First-principles data

| Formula | Space group | Case | Method | Remark | Result |
|---|---|---|---|---|---|
| YTaAg3Ga3 | P-4m2 | +1.5% biaxial strain in the (110) plane, other dimensions held | GGA-PBEsol | doubtful | density of states within about 0.2 eV of the Fermi level 0.545 states/eV per atom |
| Fe4HfSc | F-43m, No. 216 | +3% biaxial strain in the (110) plane | GGA-PBE | - | density of states within about 0.2 eV of the Fermi level 0.629 states/eV per atom; spin polarisation near the Fermi level 10.19 %; largest spin moment on one atom 1.843 μB |
| Ni2BaGeAs | C2/m, No. 12 | +1% uniaxial strain along [010] | GGA-PBEsol | - | density of states within about 0.2 eV of the Fermi level 0.649 states/eV per atom; energy relative to the unstrained cell 0.662 meV/atom; uniaxial stress, positive in tension 1.151 GPa |
| VN | P63/mmc | - | r²SCAN | - | density of states within about 0.2 eV of the Fermi level 0.506 states/eV per atom; mean Fermi velocity 2.626 10⁵ m/s; energy relative to the rocksalt structure -68.71 meV/atom |
| NbHfO4 | R-3m, No. 166 | on the lattice of HfTiO4 | GGA-PBEsol | - | density of states within about 0.2 eV of the Fermi level 0.947 states/eV per atom |
| Ga3Er | Pm-3m, No. 221 | at 10 GPa | GGA-PBEsol | - | density of states within about 0.2 eV of the Fermi level 2.212 states/eV per atom; mean Fermi velocity 1.242 10⁵ m/s; spin polarisation near the Fermi level -88.03 %; largest spin moment on one atom 2.511 μB |
| L21 InPd2Sc | - | - | DFT-LDA | - | density of states within about 0.2 eV of the Fermi level 0.483 states/eV per atom; mean Fermi velocity 6.418 10⁵ m/s |
| Sn2Cu3Ni3 | R-3m, No. 166 | - | r²SCAN | - | density of states within about 0.2 eV of the Fermi level 0.435 states/eV per atom |
| Sn2Cu3Ag3 | Pmm2, No. 25 | -1.5% biaxial strain in the (100) plane | GGA-PBEsol | - | density of states within about 0.2 eV of the Fermi level 0.245 states/eV per atom; mean in-plane stress, positive in tension -2.457 GPa |
| Pt2STe | - | atomically thin sheet, +1% uniaxial strain along a shortest lattice vector | GGA-PBEsol | - | density of states within about 0.2 eV of the Fermi level 0.557 states/eV per atom; energy relative to the unstrained cell 0.247 meV/atom; uniaxial stress, positive in tension 0.389 N/m |
| PbLa2 | P6_3/mmc, No. 194 | - | PBEsol+SOC | - | density of states within about 0.2 eV of the Fermi level 1.810 states/eV per atom |
| MoTi3CN3 | Amm2, No. 38 | -3% biaxial strain in the (001) plane, other dimensions held | r²SCAN | - | density of states within about 0.2 eV of the Fermi level 0.295 states/eV per atom |
| AlMn2Nb | Fm-3m, No. 225 | on the lattice of NbRu2Al | LAK | - | density of states within about 0.2 eV of the Fermi level 0.622 states/eV per atom; mean Fermi velocity 3.897 10⁵ m/s; spin polarisation near the Fermi level 1.07 %; largest spin moment on one atom 3.473 μB |
| Pd2Pt2GeSi3 | Pm, No. 6 | - | GGA-PBEsol | - | density of states within about 0.2 eV of the Fermi level 0.245 states/eV per atom |
| AlGaNAs | Pmm2, No. 25 | -2% uniaxial strain along [001] | PBE+D3(BJ) | - | density of states within about 0.2 eV of the Fermi level 0.125 states/eV per atom; energy relative to the unstrained cell 1.065 meV/atom; uniaxial stress, positive in tension -1.434 GPa |
| Pd2Co2SiGe | P3m1, No. 156 | - | GGA-PBEsol | - | density of states within about 0.2 eV of the Fermi level 0.648 states/eV per atom |